Calculated properties

formula	space group	system	theory	remark	result	experimental value
B2 F2 O3 Pb1	P31m, no. 157	-	HSE06 hybrid DFT	-	calculated least direct gap 6.93 eV	-
Al4 C5 Hf2	R-3m, no. 166	-	r²SCAN+D4	-	volume 12 Å³ per atom	-
cubic TiO2	Fm-3m, no. 225	(311) slab	r2SCAN meta-GGA	perhaps lowered by a distortion	surface energy 0.7 J/m²	TiO2 (rutile, P42/mnm): mean surface energy = 2.2 J/m² (surface enthalpy)
TeSe2	C2	-	HSE06 hybrid DFT	-	calculated least direct gap 1.25 eV	-
F10 Mn2 V3	C2/m, no. 12	-	r²SCAN+U	-	shear modulus 20 GPa; Young's modulus 52 GPa	-
O6 Sn2 Ti1	P42/mnm, no. 136	-	r2SCAN meta-GGA	-	magnetic moment 0.0 μB per atom	-
AgTiS2	P63/mmc	-	r2SCAN meta-GGA	-	density 4.74 g/cm³; energy above competing phases 68 meV/atom; cohesive energy 4.42 eV/atom; states at Fermi level 0.42 per eV per atom	-
Mn3 Ni2 Zn1	P-3m1, no. 164	-	r2SCAN meta-GGA	-	calculated band gap 0.0 eV	-
Ir1 Te2	P-3m1, no. 164	-	G0W0 from r²SCAN	-	lifetime of electrons at 2 eV by G0W0 13.2 fs; inelastic mean free path of electrons at 2 eV by G0W0 7.5 nm; inelastic mean free path of electrons at 5 eV by G0W0 2.0 nm; lifetime of holes at 2 eV by G0W0 3.5 fs; inelastic mean free path of holes at 2 eV by G0W0 1.0 nm	-
wurtzite CdS	-	-	r²SCAN+rVV10	-	lattice thermal conductivity in its best direction at 300 K by the Boltzmann equation in r2SCAN 11.28 W/(m K)	-
Cd1 Cu1 K1 Te2	Pnma, no. 62	-	r2SCAN meta-GGA	-	density 5.42 g/cm³; energy above competing phases 40 meV/atom; cohesive energy 2.70 eV/atom	-
Ba1 Cu2 S2	I4/mmm, no. 139	temperature: 300	Boltzmann equation in PET-MAD, on a structure that the potential relaxed and DFT didn't	-	mean width of the phonons, as a share of their frequency, at 300 K by the Boltzmann equation in a learned potential 11.38 %	-
GePo7O16	C2/c	-	r2SCAN meta-GGA	-	shear modulus 49 GPa; Young's modulus 114 GPa	-
F6 Fe1 Li1 Tl2	Fm-3m, no. 225	(111) slab	r2SCAN meta-GGA	-	ionization energy 6.3 eV	-
Al3 Sc4 Tc3 Zr2	P-3m1, no. 164	-	r²SCAN, with independent particles	-	film's extinction coefficient k at 365 nm 3.28; film's refractive index n at 365 nm 3.27	-
Ca5MgZn8O2N8	R-3m	-	r2SCAN meta-GGA	-	volume 12 Å³ per atom	-
Cr2 Ni1 O7	P21/c, no. 14	temperature: 300	Boltzmann equation in r²SCAN+U	-	mean width of the phonons, as a share of their frequency, at 300 K by the Boltzmann equation in r2SCAN+U 1.86 %; share of the lattice thermal conductivity that is tunnelling between modes at 300 K by the Boltzmann equation in r2SCAN+U 11.37 %	-
Al4 Pd3 Pt1	I4/mmm, no. 139	(100) slab	r2SCAN meta-GGA	-	surface energy 1.3 J/m²	-
As1 Sc1 Te3	Pnma, no. 62	-	r²SCAN+rVV10	-	bulk modulus 25 GPa	-
K2Mo3ReO12	R-3m	-	phonons alone in PBEsol, at 300 K	-	mean free path of electrons at 300 K 22.2 nm	-
Ta5W4B2	Pmmn	-	r2SCAN meta-GGA	-	formation energy -0.4 eV per atom	-
Zn2FeF6	C2/m	temperature: 300	Boltzmann equation in r²SCAN+U	-	mean width of the phonons, as a share of their frequency, in r2SCAN+U at 300 K 4.0 %; share of the lattice thermal conductivity that is tunnelling between modes at 300 K by the Boltzmann equation in r2SCAN+U 10.39 %	-
Mg1 Na3 P1	P-3m1, no. 164	-	r2SCAN meta-GGA	-	density 1.35 g/cm³; energy above competing phases 84 meV/atom; cohesive energy 2.04 eV/atom; states at Fermi level 0.24 per eV per atom	-
Fe2 Mo2 Si5 V2	Ibam, no. 72	-	DFT (PBEsol)	-	density 6.67 g/cm³; energy above competing phases 75 meV/atom; states at Fermi level 0.74 per eV per atom	-
Ba1 Se4 Ta2	Pbcm, no. 57	temperature: 300	r2SCAN meta-GGA	-	lattice thermal conductivity in its best direction at 300 K by the Boltzmann equation in r2SCAN 5.19 W/(m K); mean lattice thermal conductivity with one isotope of each element at 300 K by the Boltzmann equation in r2SCAN 3.89 W/(m K); share of the heat-carrying phonons' scattering that is by four-phonon collisions at 300 K by the Boltzmann equation in r2SCAN 3.9 %; free path beyond which half of the heat is carried at 300 K by the Boltzmann equation in r2SCAN 48.2 nm; lattice thermal conductivity along a at 300 K by the Boltzmann equation in r2SCAN 5.19 W/(m K); lattice thermal conductivity along b at 300 K by the Boltzmann equation in r2SCAN 1.88 W/(m K)	-
M′-NdTaO4	-	start: r²SCAN	GW (G0W0 from r²SCAN)	4f levels left out	calculated band gap 6.2 eV	-
Ca7 Pd8 Y1	Pm-3m, no. 221	(110) slab	r2SCAN meta-GGA	-	surface energy 0.8 J/m²	-
As3 O6 Sb1	P21, no. 4	(100) slab	r2SCAN meta-GGA	-	surface energy 0.4 J/m²	-
Al1 F4 N1 O1	Cmcm, no. 63	-	the Bethe-Salpeter equation for an X-ray absorption spectrum (on r²SCAN's bands)	-	cross-section at the first peak of the O K edge by the Bethe-Salpeter equation 8.35 Mb	-
Cr1 Na1 O6 Se2	P3, no. 143	-	r²SCAN+U	the magnetic order is undecided	largest atomic moment 2.46 μB; magnetisation 0.08 T; lead of parallel spins over the best other order 0.0 meV per magnetic atom	-
Nb1 O3 Tl1	R3m, no. 160	-	G0W0 from r²SCAN (with r²SCAN's spin-orbit coupling added)	-	calculated least direct gap by G0W0 with spin-orbit coupling 2.77 eV; calculated excess of the least direct gap over the band gap by G0W0 with spin-orbit coupling 0.15 eV	-
In4 S1 Te2	Pnnm, no. 58	-	r²SCAN+rVV10	-	bulk modulus 28 GPa	-